## amorphous InGaZnO4, O atom (bonded to 3 In; 3.03 Å from the defect) at an O vacancy holding one H (charge +1; as H on metal; the missing O was bonded to 2 Ga and 1 Zn; nearest metals Ga at 1.8 Å, Zn at 2.0 Å, Ga at 2.8 Å, In at 2.9 Å and In at 3.4 Å)
HSE06 on r2SCAN geometries results
remark: such values missed their lab check; a learned potential made the glass; includes a lasting rearrangement of the glass
oxygen-17 quadrupolar coupling C_Q: 6.30 MHz